DFT results

| crystal | symmetry | case | theory | remark | result |
|---|---|---|---|---|---|
| the fourth transition state in the aqueous cleavage of the Y-O bond of YF2(H2O)-OY(OH)2(H2O) (a cluster model of Y2O3) by H2O2 (keeping its O-O bond) | - | 3 further explicit waters, etchant at 1 mol/L, a path on which the metal first binds the new group; at this point: Y-O breaks | B3LYP-D4/C-PCM | - | interatomic distance r(Y-O) for the bond to the departing group 3.014 Å; magnitude of the imaginary frequency ν‡ 97 cm⁻¹ |
| N2H4 on C6H6-precovered Mo(321) (1.2 C6H6/nm²) | - | lateral cell area: 1.67 nm² | rev-vdW-DF2 | - | q_Bader(ads) 0.01 e; Δφ on adsorption -0.59 eV; highest adsorbate normal-mode frequency (harmonic approximation) 3392 cm⁻¹ |
| zircon-type hafnium(IV) silicate | - | point defect Si_Hf, M_tot = 1 μ_B at q = -1, M_tot = 0 μ_B at q = -2 | HISS + one-dimensional multiphonon theory with HSE06 coupling | the repulsion is overstated; such values missed their lab check badly, and real capture can be far faster | σ_n(T = 300 K) for direct multiphonon capture of an electron at a defect of charge -1 9e-20 cm² |
| free-standing pentagonal PdSe2 ML with Sb on one Se site | - | - | HSE06 hybrid DFT | such sites, shapes and spins missed their lab check | N_↑ − N_↓ (q = +1) 0.0 μB; d_min(Sb–Se) in charge state +1 2.46 Å; Bader charge on Sb (q = +1) 0.87 e; N_↑ − N_↓ (q = 0) 1 μB; d_min(Sb–Se) in charge state 0 2.53 Å; Bader charge on Sb (q = 0) 0.68 e |
| zinc-blende GeSi | F-43m | Ir on Si's site, ordered model, charge +1, no free-carrier scattering, 1e20 defects/cm³, 300 K, relaxation-time approximation | HSE06 (partly with r2SCAN force constants) + T-matrix and Boltzmann transport | the same calculation in r2SCAN missed its lab check on dopants that give free carriers; from a small supercell, whose images affect the defect strongly; the real, disordered material conducts heat much less well | frequency below which phonons carry 50% of the heat 1.7 THz; phonon MFP Λ at κ_cum/κ_L = 50% 120 nm |
| the gas-phase ion-pair formation e⁻ + NiH(iPr-amd) → NiH⁻ + iPr-amd⁺ (rearranged) + e⁻ | - | iPr-amd: N,N'-diisopropylacetamidinato | PBE0-D3(BJ)//ωB97X-D3(BJ) | not checked against measurements; a ground state's spin is unsure | thermochemical reaction threshold ΔE(0 K) 8.13 eV |
| amorphous In-Ga-Zn oxide (In:Ga:Zn = 1:2:1) | - | Ga atom (bonded to 4 O; 2.81 Å from the defect) at an O vacancy with one H 3.9 Å away (charge -1; as H on metal; the missing O was bonded to 1 In and 2 Ga; the metals nearest to the vacant site are In at 1.4 Å, Ga at 1.7 Å, Zn at 2.2 Å, Ga at 2.8 Å and Zn at 3.6 Å) | LAK on r2SCAN geometries | such values missed their lab check; a learned potential made the glass; metals trap two of the electrons, and in HSE06 such forms are almost never as stable as charge +1 | nuclear quadrupole coupling constant C_Q of ⁷¹Ga 26.3 MHz |
| As vacancy near the interface of pseudomorphic In0.5Al0.5As on In0.5Ga0.5As(001) | - | 6.6 Å from interface 1 on the In0.5Ga0.5As side, at a site with 2 Ga and 2 In nearest neighbours | HISS | one site in one model; one charge is only metastable; not converged with the cell's size; the same calculation in HSE06 missed its lab check | (+1/-1) charge transition level above the VBM of In0.5Ga0.5As 0.97 eV; (0/-1) charge transition level above the VBM of In0.5Ga0.5As 0.95 eV; (-1/-2) charge transition level above the VBM of In0.5Ga0.5As 1.42 eV |
| monoclinic hafnium(IV) oxide | - | (Lu_Hf + W_Hf) complex, charge -1, spin 1, about C1 symmetry, nucleus: O with 2 Hf at 2.04 to 2.10 Å and 1 W at 2.07 Å, 2.07 Å from the atom with the most spin | r2SCAN on HSE06 geometries | - | C_Q(¹⁷O) -2.77 MHz; net unpaired spin inside the atomic Voronoi polyhedron 0.084 electrons |
| 4H-carborundum | P6_3mc, #186 | (Ge_Si + V_C) complex, Si_h–C_k site pair, total magnetization 1 μ_B (q = +1) and 0 μ_B (q = 0) | HISS | a lower electronic state was found; such values missed their lab check | PL FWHM (0 K, electron capture, initial charge +1) 0.40 eV; luminescence band width at 0 K for capture of a hole by the defect with charge 0 0.44 eV |
| amorphous ternary oxide containing indium and gallium in a mole ratio of 1 to 2 | - | O atom (bonded to 1 In and 2 Ga at 1.82 to 2.15 Å), defect-free, melt-quenched sample 4 | r2SCAN meta-GGA | such values missed their lab check; a learned potential made the glass | C_Q (e²qQ/h) of ¹⁷O 4.89 MHz; electric field gradient asymmetry parameter 0.36 |
| Al7BN8 | Cm, #8 | point defect Nb_Al, ordered compound, not a random alloy, Wyckoff site 4b, 4 × N at d_avg = 1.90 Å | r2SCAN with HSE06 band edges | - | highest stable charge state 2 e |